compound; space group; system; method; remark; result
α-cristobalite SiO₂(101) slab bearing 4.9 single silanols (≡Si-OH) per square nanometer of surface; -; "band of the O-H stretch of OH bonded to Hf (the 3rd highest in wavenumber of 3 such; one mode per cell) at the reacting site before the step Hf-O-H* + InMe3 → Hf-O-InMe2* + CH4 (earlier: HfCl4 binds at O-H and loses Cl as HCl, then H2O replaces the grafted group's Cl with OH, releasing HCl (three times)), 1.6 nm² cell"; PBEsol; such values missed their lab check in r2SCAN+rVV10; harmonic frequency ω 3709 cm^-1
aminated monoclinic-phase HfO₂(001) surface with 3.8 nm⁻² bridging NH₂ plus 3.8 nm⁻² bridging OH; -; "band of the bend of OH bonded to two Hf (the higher in wavenumber of 2 such; one mode per cell) at the reacting site before the step N-H* + SiMe3(NMe2) → N-SiMe3* + HNMe2, 1.1 nm² cell"; r2SCAN+rVV10; such values missed their lab check in r2SCAN+rVV10; "harmonic frequency ω 1212 cm^-1; harmonic freq. (deuterated, H → D) 874 cm^-1"
4H-SiC; P6₃mc; complex formed by F replacing C and a C-on-Si antisite, 4H polytype, charge +2, Cs symmetry, local vibrational mode: the highest of 3, mostly of atoms other than the defect's C and F, in a phonon gap; r2SCAN; its lab check passed, but had no case like this; "harmonic frequency ω 708 cm^-1; harmonic vibrational wavenumber after ¹²C → ¹³C isotopic substitution of the defect's C 706 cm^-1; harmonic wavenumber for ¹²C → ¹³C substitution at a site 1.57 Å from the C atom of the defect 700 cm^-1"
otherwise H-passivated (110) surface of Si; -; band of the bend of SiH bonded to three Si (4 modes per cell) at the reacting site after the step SnH4(g) → SnH3* + H* (at two bonded surface atoms (bare Si and bare Si)), 1.3 nm² cell; r2SCAN+rVV10; the product may have lower forms; "intensity-weighted band centre (harmonic) 630 cm^-1; harmonic freq. (deuterated, H → D) 475 cm^-1"
clean Ru(0001); -; "band of the bend of CH bonded to two C, Pt and Ru (mixed with the C-C stretch of CH bonded to two C, Pt and Ru; the 2nd highest in wavenumber of 8 such; 2 modes per cell) at the reacting site after the step Pt(MeCp)Me3 → C9H15Pt* + H* (Pt(MeCp)Me3 dissociates at a C-H bond of the ring's methyl), 1.0 nm² cell"; rev-vdW-DF2; "such values missed their lab check in r2SCAN+rVV10; the product may have lower forms"; intensity-weighted band centre (harmonic) 1279 cm^-1
β-Si3N4(0001) with 6.0 NH2 and 6.0 NH per nm²; -; "band of the Si-N stretch of NH2 bonded to Si (mixed with the bend of NH bonded to two Si; motion of the slab's own bonds; 2 modes per cell) at the reacting site after the step N-HfCl3* + NH3 → N-HfCl2(NH2)* + HCl (earlier: HfCl4 binds at N-H and loses Cl as HCl), 1.5 nm² cell"; PBEsol; "such values missed their lab check in r2SCAN+rVV10; the product may have lower forms"; intensity-weighted band centre (harmonic) 832 cm^-1